rhombohedral lutetium(III) sulfide (space group R-3m) was studied in MGGAC, where its directionally averaged hole effective mass (harmonic mean) equals 0.830 mₑ and its median energy of optical excitations equals 6.767 eV.
triclinic C8H6I4 (space group P-1) was studied in rVV10, where its directionally averaged hole effective mass (harmonic mean) equals 1.106 mₑ, its arithmetic mean of the Voigt and Reuss shear moduli equals 5.35 GPa, its Young's modulus (Voigt–Reuss–Hill average) equals 14.28 GPa and its Hill-averaged Poisson ratio equals 0.333.
Within r2SCAN+D4, monoclinic C6Cl2N2S4 (space group P2_1/c) (-1.2% (001) biaxial strain) is found to have a directionally averaged hole effective mass (harmonic mean) of 3.405 mₑ.
Within r2SCAN+D3(BJ), triclinic C3H5N9 (space group P-1) (remark: doubtful) is found to have a directionally averaged hole effective mass (harmonic mean) of 5.416 mₑ.
Within PBEsol, monoclinic Zn4CdSe3Te2 (space group Cm) (+1.6% (001) biaxial strain) (remark: doubtful) is found to have a directionally averaged hole effective mass (harmonic mean) of 0.186 mₑ.
monoclinic TeSO4 (space group C2/c) (at a pressure of 4 GPa) was studied in r2SCAN+D3(BJ) (remark: doubtful), where its directionally averaged hole effective mass (harmonic mean) equals 3.420 mₑ.
ScCsSe2O8 (space group P-3m1) was studied in r²SCAN (remark: doubtful: two programs disagree under PBEsol), where its directionally averaged hole effective mass (harmonic mean) equals 2.915 mₑ.
Within LDA, triclinic FeTeCl7 (space group P1) (remark: doubtful) is found to have a directionally averaged hole effective mass (harmonic mean) of 4.168 mₑ.